Calculated properties

Q: What does GGA-PBE give for ZnSiP2 (Pmn21)?
A: The energy relative to the I-42d order is 76.10 meV/atom.

Task: estimate the GGA-PBEsol result for In2PAs (Pmn21).
Answer: energy relative to the I-42d order 0.988 meV/atom

Q: What does r²SCANh give for orthorhombic AgInS₂ (Ama2, No. 40) (remark: doubtful: it includes the strain energy of another functional's geometry)?
A: The energy relative to the I-42d order is 58.87 meV/atom.